According to HISS, C on O's site near the interface of amorphous Al2O3 on β-Ga2O3(-201) (depth 3.4 Å in β-Ga2O3 (from interface 1)) (remark: one site in one model; the same calculation in HSE06 missed its lab check) has a (+2/+1) charge-state transition level above the valence-band edge of β-Ga2O3 of 3.54 eV, a (+1/-1) charge-state transition level above the valence-band edge of β-Ga2O3 of 3.67 eV and a (-1/-2) charge-state transition level above the valence-band edge of β-Ga2O3 of 4.99 eV. At the rev-vdW-DF2 level, an ordered monolayer of the carboxylic acid C8H8O2 (R-COOH → RCOO* + H*, R = benzyl, H* on a surface anion) on bare m-WO3(001) surface (surface density 1.84 molecules per nm², 1 in each cell) (remark: this kind of calculation missed its lab check; such changes were mostly too negative; protons moved, so the layer isn't quite the equation's product) shows a surface-dipole contribution to the work function change on coating (vacuum-level step, no band bending) of -1.28 eV. According to r²SCAN, Cl substituting for Co at the coincidence interface of Si-terminated CoSi2(111) with bcc Ta(110) (substituting for Co 0.4 Å from the interface plane, one solute atom per 1.22 nm², matched at 5:8 surface cells, rotated by 24.7°, Ta strained by 0.5% and -1.5%) (remark: not checked against measurements; an idealized interface, with no sites tried inside the Ta; the solute relaxes over 1 Å off that site) has a ΔE_seg from a substitutional site in bulk CoSi2 (negative = attractive) of 0.32 eV. At the HSE06 ΔSCF on r²SCAN+rVV10 geometries level, an O atom (bonded to H and C, and to Al of the surface; donating an H bond to O) of intact adsorbed EtOH on clean (1-102)-oriented α-Al2O3 surface (at a coverage of 0.82/nm²) shows an O 1s BE (vs. E_vac of the adsorbate-free surface, one-point calibration to experiment) of 538.61 eV and an O 1s BE shift from the substrate signal of 2.70 eV. At the HISS level, N on O's site next to interstitial H in β-Ga2O3 (C2/m) (on the O site with 3 Ga neighbours at a mean 1.87 Å, net spin 1 μB at charge +1 and 0 μB at charge 0, in a metastable form at charge 0) (remark: one charge is never the lowest (negative U); such values missed their lab check) shows an emission FWHM at 0 K for electron capture in charge state +1 of 0.59 eV. At the DD-PBE0 on HSE06 geometries level, the Zn_Ga–Mn_Ga complex in alpha-GaN (charge +1, spin 1, about Cs symmetry, nucleus: Mn with 4 N at 1.75 to 1.83 Å, part of the defect and with the most spin) (remark: transition-metal guests' couplings missed their lab check; the orbital term is left out, and may be large) shows an isotropic hyperfine constant a of ⁵⁵Mn of -79.2 MHz and an A_aniso(⁵⁵Mn) (A∥ = A_iso + 2A_aniso) of -14.0 MHz. According to LAK ΔSCF on r²SCAN geometries, the nearest metal to an H on metal at an O vacancy holding one H (charge +1) in non-crystalline In–Ga–Zn oxide with [In]:[Ga]:[Zn] = 5:1:3 (remark: not checked against measurements; a learned potential made the glass; some sites aren't minima in HSE06; some sites include a lasting rearrangement of the glass) has a 1σ spread of the In 3d core-level binding-energy shift over 7 sites where that atom is In of 0.28 eV. At the ωB97M-V/SMD//B3LYP-D4 level, OH⁻-induced Si-H bond rupture in the SiH(GeH3)2-H cluster of SiGe, with N(CH3)4⁺, in water (explicit solvation by 3 extra waters, 1 molar etchant in preassociated form, associative channel) (remark: this method missed its lab check; rough, as its top isn't a saddle) shows a gas-phase electronic contribution to the activation free energy at 25 °C of -33.5 kJ/mol, a continuum solvation contribution to ΔG‡ at 25 °C of 46.1 kJ/mol, a vibrational zero-point term in the activation Gibbs energy at T = 25 °C of -2.9 kJ/mol, a thermal enthalpy component of the free energy barrier at 25 °C of 1.7 kJ/mol and an entropic barrier −TΔS‡ at 25 °C of 50.0 kJ/mol. According to HSE06-D3(BJ)//r²SCAN+rVV10 with a ωB97M-V cluster correction, the etch step (*CH2)2(*O)SiF + HF(g) + NH3(g) → (*CH2)2SiF2 + *OH + NH3(g) (HF breaking the Si-O back bond, with NH3 as the proton's relay; CH2 in place of two of the site's O neighbours) on low-cristobalite SiO2(101) carrying 4.9 single silanol (≡Si–OH) sites per nm² (in-plane cell area of 1.63 nm²) (remark: not checked against measurements) has a pre-reaction coadsorption energy of the two molecules (negative values indicate binding) of -1.40 eV, an E(separated products) − E(separated reactants) of 0.02 eV and an E(adsorbed products) − E(separated reactants) of -0.40 eV. At the RPBE//rev-vdW-DF2 level, AlH(CH3)2 adsorbed on Al-terminated θ-CuAl2(001) precovered with 2.2 Me-amd per nm² (1.83 nm² cell, Me-amd: N,N'-dimethylacetamidinate) (remark: the same calculation in rev-vdW-DF2 missed its lab check on clean surfaces; the layer has a lower arrangement that the search missed) shows an E_ad (negative = bound) of -0.81 eV. At the HISS level, a N3≡Ga• dangling bond near the SiO2/Al0.25Ga0.75N polar-face interfaces (0.6 Å into the Al0.25Ga0.75N from interface 1, the metal face, (0001), of Al0.25Ga0.75N against SiO2, total charge 0, reaction: among the atoms of Ga-H + H2O, a step that breaks Ga-H, Ga-O and O-H and forms Al-O, Ga-O and H-H) (remark: one path at one site in one model; a more direct path may be much lower; may include a change elsewhere in the stack; not checked against measurements) shows a transition state (TS) energy with the non-interacting neutral passivated defect and H2O gas molecule as the reference of -0.16 eV. At the r²SCAN+rVV10 on rescaled PBEsol geometries level, the open step along [11-2] on the (111) surface of Ni (Fm-3m) (unreconstructed, one layer high, from the vicinal (243) surface with terraces 7.3 Å wide) (remark: such dipoles came out smaller than the few measured ones) shows a step dipole moment per repeat unit (positive when it reduces the work function) of 0.292 D. At the r²SCAN level, a single Ag interstitial in silicon-rich amorphous SiN:H with 13% H content (mean of per-cell minimum-energy sites) (remark: not checked against measurements; the glass is a bond-switching model; charge or spin leaves the guest in some cells; inside a band) shows a trap level E_t − E_v (+/2+) of -0.34 eV. At the HSE06 on r²SCAN geometries level, Fd-3m Ge_(1−x)Mg_x with x = 1.56% (6.8×10²⁰ substitutional Mg atoms per cm³) (neutral dopants on a regular lattice, r2SCAN cell of the dopant-free crystal, SOC off, L valley used for the CBM) (remark: not checked against measurements; the band is ill-defined at some k-points; the Fermi level is uncertain) shows an E_VBM − E_F of 0.403 eV and a conduction band edge energy measured from the Fermi level of 0.952 eV. According to rev-vdW-DF2, Rh(MeCp)(chd) adsorbed on Rh(211) precovered with 7.9 O per nm² (1.78 nm² cell, chd: 1,3-cyclohexadiene) (remark: this method missed its lab check on clean surfaces; the layer rearranges into a higher form than its reference, and a lower one may exist; an adsorbate's ring lies on the surface, and has nearly left its metal) has an E_ad (negative = bound) of -1.24 eV. According to PBEsol, Ti diffusion along the coincidence interface of Mo(001) with TiN(001) (matched at 8:9 surface cells, rotated by 45°, TiN strained by -0.7% and -0.7%) (remark: the same calculation in r2SCAN missed its lab check; an idealized interface) has an E_m(Ti_Mo–V_Mo) along [010] of 1.80 eV, an E_m(Ti_Mo–V_Mo) along [-100] of 1.80 eV, a Ti interstitial(cy) migration barrier along [010] of 2.09 eV and a Ti interstitial(cy) migration barrier along [-100] of 2.09 eV. According to harmonic transition-state theory on optB88-vdW//rev-vdW-DF2, the dissociation of adsorbed SiH3CH3 into adsorbed SiH2CH3 and H on Si/Ti-terminated C54 TiSi2(131) (a < b < c setting) (remark: the same calculation in rev-vdW-DF2 missed its lab check on barriers) has a 200 °C forward rate constant, log10(k/s⁻¹) of 11.8, a 300 °C forward rate constant, log10(k/s⁻¹) of 11.9, a 400 °C forward rate constant, log10(k/s⁻¹) of 12.0, a log10 of the reverse rate constant in s⁻¹ at 300 °C, per site at unit coverages of 7.2 and a base-10 logarithm of the reactive sticking coefficient at 300 °C of 0.0. According to RPBE//rev-vdW-DF2, the reaction Si2H6* → 2 SiH3* on Si-terminated tetragonal MoSi2(112) precovered with 1.8 C6H6 per nm² (1.65 nm² cell) (remark: the reactant is unbound in this method, so this means little) has a transition-state energy relative to the adsorbed reactant of 1.24 eV. According to ωB97M-V//ωB97X-D3(BJ), the reactant complex of the gas-phase addition MoOCl4 + SiH3N(CH3)2 → Mo(N(CH3)2)(SiH3O)Cl4 (spin singlet) (remark: not checked against measurements) has an enthalpy relative to the separated reactants at 298 K of -33.8 kJ/mol. At the PBE0-D3(BJ)/SMD//B3LYP-D4 level, the B-O bond-breaking step in the etching of borosilicate glass by aqueous H3PO4 + H3O⁺ (cluster model BF2-OSi(OH)3) (explicit solvation by 3 extra waters, 1 molar etchant in preassociated form, associative channel) (remark: this method missed its lab check) shows an overall free-energy barrier ΔG‡ (25 °C, largest climb from the reactants or any earlier minimum) of 54.0 kJ/mol and a log₁₀(k_TST/s⁻¹) per bond (25 °C, [preassociated etchant] = 1 M) of 3.3. At the r²SCAN level, Ta_i diffusion in NV2 (No. 162) shows a net atomic charge of Ta from Bader analysis, lowest-energy state of 0.93 e, a magnetic moment of Ta in the lowest-energy state of 0 Bohr magnetons, a defect relaxation volume in the ground state of 17.7 Å3 and a shortest Ta-N distance in the lowest-energy state of 2.07 Å. According to r²SCAN+rVV10, Bi2 cluster adsorbed on clean InP(110) (adsorption only, no surface reaction) (remark: this method missed its lab check) has a relative energy of the upright or heaped isomer with respect to the flat-lying isomer of 0.89 eV. At the ωB97X-D3(BJ) level, the reactant complex of the gas-phase abstraction W((CH3)3CN)2(N(CH3)2)2 + OH → W((CH3)3CN)2(CH3NCH2)(N(CH3)2) + H2O (doublet state) shows a S_rel (298 K, 1 bar, separated reactants as zero) of -144.5 J/(mol K), a W–O bond length (additional bond between the reactants) of 2.02 Å, an order of the additional tungsten-oxygen bond between the two reacting species from Mayer analysis of 0.92, a Hirshfeld charge of the first reactant fragment of 0.26 e and a net spin population (α − β) on the first reactant moiety of 0.98. According to G0W0@ωB97X-D3(BJ)//ωB97X-D3(BJ), gaseous MoCp2Cl2 (name: dichlorobis(cyclopentadienyl)molybdenum) (remark: not checked against measurements) has an electron binding energy of occupied level 19, numbered downward from the highest with degenerate levels taken together of 22.4 eV, an electron binding energy of occupied level 20, numbered downward from the highest with degenerate levels taken together of 23.4 eV and an electron binding energy of occupied level 21, numbered downward from the highest with degenerate levels taken together of 27.8 eV.